Simulation summary

niobium solute at the Σ3[1-10](111) symmetrical tilt grain boundary in body-centered cubic molybdenum, area per solute atom of 0.69 nm²; DFT-PBEsol (remark: only its sign in r2SCAN was checked against measurements); solute-induced change in the work of separation per solute atom in the Rice-Wang model, lowest-energy site on either fracture surface (negative = embrittling) -0.08 eV